Computed values

crystal; symmetry; system; method; remark; result
gaseous GeCl3(NEt2); -; name: trichloro(diethylamino)germane; ωB97M-V without VV10//ωB97X-D3(BJ); not checked against measurements; average static electronic dipole polarizability 19.0 Å3
anatase TiO2; I41/amd; Fe on Ti's site, charge +2, spin 2, about Cs symmetry, nucleus: O with 1 Fe at 1.90 Å and 2 Ti at 2.16 to 2.33 Å, 1.9 Å from the atom with the most spin; r²SCAN on HSE06 geometries; "a lower, rearranged state exists; in a test radical the isotropic part was over 25% off the all-electron value"; "¹⁷O isotropic hyperfine coupling constant -27.3 MHz; anisotropic ¹⁷O hyperfine coupling constant b (A∥ = a + 2b) -29.1 MHz"
the gas-phase dissociative electron attachment e⁻ + CoI(CO)2 → Co(CO)2 + I⁻; -; -; ωB97M-V//ωB97X-D3(BJ); "not checked against measurements; the double hybrid and the other functionals disagree"; 0 K thermochemical threshold energy -0.18 eV
Al0.75Sc0.25N in the flat-layer P6_3/mmc-type hexagonal structure (planarity imposed), 16.7% of cation sites occupied by La; -; 0% biaxial strain relative to the wurtzite phase's (0001) plane, one Al28Sc12La8N48 SQS cell; r²SCAN; not checked against measurements; "lattice constant a 3.370 angstrom; c-axis lattice constant 5.035 angstrom"